PBE+D2 gives hexagonal ZrSi (No. 194) (remark: doubtful) an electronic density of states near the Fermi level (within about 0.2 eV) of 0.195 states/eV per atom.